SrPd2As2 (I4/mmm) by r2SCAN+rVV10 => magnetic moment 0.00 μB per atom